DFT results

Calculations on the reaction Hf-O + HF → Hf-F + H-O of one molecule with one Hf-O bond in non-crystalline La2Hf2O7 (at one 2.27 Å bond picked for a low transition state, with the attacked Hf bonded to 6 O, and the leaving O to 2 Hf and 2 La at angles of 90°, 97° and 171° to the bond, in the product) with r2SCAN+rVV10 (remark: a learned potential made the glass; other bonds change too; the molecule falls apart with no barrier; the attacked bond doesn't fully break) yield a Hf(attacked)–O(leaving) distance of 2.43 Å, an internuclear distance r between the attacked hafnium and the fluorine of the attacking molecule of 2.36 Å, an internuclear distance r from the transferred H to the F of the attacking molecule of 2.48 Å and a separation between the departing oxygen and the hydrogen being transferred of 0.99 Å.